According to HSE06 hybrid DFT, Cr substituting for Ag in Ag2O3 (space group Fdd2) (1 in 12) has a theoretical largest Eg near the Fermi energy of 0.800 eV and a theoretical energy separation between the highest filled and lowest empty states of 0.000 eV. At the r²SCAN+rVV10 level, substitutional Cd on the Al site (Cd_Al) (next to 5 Al, 8 Cu and 1 Zr) in ZrCu7Al5 (space group #8) (1 out of 10) shows a density of states within about 0.4 eV of the Fermi energy of 0.288 states/eV per atom. At the r2SCAN meta-GGA level, a neutral Mo antisite on the Se site (Mo_Se) (site 3 of 5) in ordered MoS0.5Se1.25Te0.25 (space group #156) (simulation box of 36 atoms) (remark: doubtful: the moment doesn't fit the electron count, so bands are partly filled on this k-mesh) shows a total spin magnetic moment of the cell of 1.618 μ_B and a maximum local spin moment of 1.262 μ_B. According to SOGGA11, Rh substituting for Ga (6-fold site) in beta-Ga2O3 (space group C2/m) (1 in 12) has a theoretical largest Eg near the Fermi energy of 1.542 eV and a theoretical energy separation between the highest filled and lowest empty states of 1.542 eV. When undoped Ga2O3 (monoclinic, C2/m) is measured, the band gap is 4.9 eV.